Simulation summary

MnNiZn in I4mm; r2SCAN; epitaxial strain on MgAl2O4(001) (best simple symmetry-preserving lattice match): 5.6 %
Mn2Fe9Co9 in P4/mmm; r2SCAN; epitaxial strain on MgAl2O4(001) (best simple symmetry-preserving lattice match): 0.7 %